Simulation summary

According to r²SCAN, Hg₃GeP₂Se₂ [P4̄m2] has an E_form of -0.07 eV atom⁻¹. According to r2SCAN+rVV10, Se₃O₄ [P3₁21] has an E_form of -0.55 eV atom⁻¹. At the LDA level, the (001) surface of ZrIrHg [Cmcm] shows an E_vac − EF of 4.79 eV. At the r²SCAN level, ScCo₂Si₂ [P4/nmm] shows an E_form of -0.65 eV atom⁻¹. According to r²SCAN, a (132̄)-oriented LiCu₃AlSbO₆ surface [C2/c] has a γ_surf of 1.01 J/m2. At the r²SCAN level, HfPd₄PtAu₄ [Cmmm] shows a magnetic moment per atom of 0.00 μB per atom. At the r²SCAN level, a (210)-oriented TiCoP surface [Pnma] (remark: on (210), next to Co and Ti) shows a N₂ dissociation barrier starting from the gas-phase molecule at the r2SCAN level of 1.21 eV, a N₂ dissociation barrier relative to the adsorbed molecule at the r2SCAN level of 2.02 eV, a transition-state energy ETS for dissociative adsorption of N₂ (r²SCAN) of 1.210 eV and a dissociative chemisorption energy of N₂ with fragments on neighbouring sites at the r²SCAN level of 1.03 eV. According to r²SCAN, Mn2Fe21B6 [Fm-3m] has a lowest antisite pair formation energy of -0.25 eV.